At the r²SCAN+D3(BJ)-ATM level, Ba2Y2O5 (C2/m) shows a direction-averaged hole mass mh (harmonic mean) of 1.376 m0.